formula	symmetry	theory	electron density-of-states effective mass [mₑ]	N$_C$ (300 K) [per cm³]	CB1–CB2 separation [eV]	hole effective mass [mₑ]	valence-band density-of-states effective mass [mₑ]	valence-band effective DOS at 300 K [per cm³]
C$_{18}$H$_{34}$Ge$_4$S$_2$	P$\bar{1}$, No. 2	r2SCAN+rVV10	5.4	3.1e+20	1.27	3.7	7.0	4.7e+20
Sc$_2$HoRb$_3$Te$_6$	C2/m, No. 12	r2SCAN+rVV10	1.7	5.6e+19	0.12	0.48	0.97	2.4e+19